Simulation summary

With r2SCAN+D3(BJ), we obtain for Bi4Se3 (space group R-3m) an atomic volume of 31 Å^3/atom.
Calculations on Ga₃Pt₂Sr (space group P6/mmm) with SevenNet-l3i5 (machine-learned potential) yield a formation energy per atom of -0.7 eV atom⁻¹.
With r2SCAN+D3(BJ), we obtain for NaSbOCl4 (space group C2/m) a me* of 0.49 m_0.
Calculations on ordered In₀.₂₅Al₀.₇₅N (space group Amm2) (ε_biax = +3% in the (001) plane, all other strains zero) with HSE12 yield a calculated VBM–CBM gap of 3.3 eV.
With N12, we obtain for Ca₂CN₂Cl₂ (space group C2/m) a me* of 1.52 m_0.
Calculations on K3P (space group P63/mmc) with r2SCAN yield an atomic volume of 35 Å^3/atom.
Calculations on vulcanite CuTe (space group Pmmn) with HSE06+D3(BJ) (remark: without LO-TO splitting) yield an ω_max(Γ) of 220 cm-1.
Calculations on SnAg₂STe₂ (space group P3m1) with PBEsol yield an atomic volume of 23 Å^3/atom.